First-principles data

According to r2SCAN meta-GGA, an O vacancy with added H near the interface of orthorhombic Hf0.5Zr0.5O2(100) on amorphous SiO2 (in orthorhombic Hf₀.₅Zr₀.₅O₂, 0.3 Å from interface 1) (remark: one site in one model; the passivant doesn't stay bonded at the defect; includes a wider rearrangement of the stack; its depth differs with its charge; the same calculation in HSE06 missed its lab check) has a trap energy above the o-Hf₀.₅Zr₀.₅O₂ valence band maximum, +3/+1 transition of 2.70 eV.